Ni / EAM (force field) / compression modulus 181 GPa [experiment: bulk modulus 186 GPa (fcc)]
yttrium scandium nitride YScN2 [I41/amd], (001) surface, 11.6 Å film / HISS (remark: doubtful: it includes the strain energy of another functional's geometry) / surface energy γ 1.22 J m-2